First-principles data

(000-1) face of 4H-SiC with one hydrogen atom bonded to every surface carbon atom, etch step (*Si)3CH + CH3(g) → (*Si)3C• + CH4(g) (CH3• taking H), periodic slab with a lateral area of 0.98 nm² by HSE06-D3(BJ)//r2SCAN+rVV10 with a ωB97M-V cluster correction (remark: not checked against measurements; on the hexagonally stacked one of this polytype's two terraces) → reactant adsorption energy (negative if bound) -0.13 eV, reaction energy from separated reactants to separated products -0.26 eV, adsorbed product complex energy with respect to the isolated reactants -0.41 eV, desorption energy of the gas-phase product 0.15 eV
interstitial O near the interface of GeO2 on Ge(001), 3.8 Å into the Ge from interface 1, bonded to 2 Ge at charge 0 by HISS (remark: one site in one model; shallow levels aren't counted) → Fermi-level-independent charge state within the band gap of Ge 0.00 e
pristine tantalum (110) substrate, surface Ta atom (bonded to H and 10 Ta, and to 2 C of the adsorbate; 0.1 Å above the adsorbate-free surface's top heavy atom; one of 2 alike) beside reacted GaEt3 (split into C2H5Ga (on Ta), C2H5 (on Ta), C2H4 (on Ta) and H (on Ta)), surface coverage 0.81 nm⁻² by RPBE ΔSCF on r2SCAN+rVV10 geometries (remark: its lab check passed, but had no case like this; other products may be lower) → Ta 4f7/2 BE (vs. E_F, one-point calibration to experiment) 22.00 eV, Ta 4f7/2 core-level shift with respect to the substrate line 0.44 eV
N adatom on Mo(110) precovered with 1.7 C6H6 per nm², simulation cell of 1.75 nm² in the surface plane by rev-vdW-DF2 → q_Bader(ads) -1.24 e, change in work function due to adsorption 0.09 eV, wavenumber of the stiffest harmonic adsorbate mode 551 cm^-1